formula	symmetry	system	expt.	theory	computed band gap [eV]
HfSnO4	Cmmm	-	-	optB86b-vdW+U	2.39
BaSr2ZrSn2O9	P3m1	-	-	DFT-HSE06	4.83
Ba2PtSe	P4/mmm	-	-	TASK	2.26
Cs2NaAsBr2Cl4	I4/mmm	-	-	WC	2.72
ordered Pb2BeS1.5Se1.5	C2/m	-	-	WC	0.44
ordered KBa0.5Sr0.5I3	R3	-	-	DFT-HSE06	5.10
B2 TiRu	Pm-3m	+6.75% shear strain between [001] and [110]	unstrained TiRu (B2, Pm-3m): band gap 0 eV (a metal, no gap)	DFT-HSE06	0.00
AuGeAs2	C2/m	+2% (100) biaxial strain	-	DFT-PBEsol	0.00